Simulation summary

With r2SCAN+rVV10, we obtain for orthorhombic In4S3 (No. 58) a formation energy from the elements of -0.58 eV atom⁻¹.
Calculations on monoclinic NbCoO4 (No. 12) with DFT-HSE06 yield a calculated band gap of 3.36 eV.